First-principles data

We ran r2SCAN+rVV10 on triclinic C20H14F4O4 (P-1) and found that its elastic tensor component C45 is 0.3 GPa, its elastic tensor component C46 is -1.6 GPa and its elastic tensor component C56 is -0.3 GPa.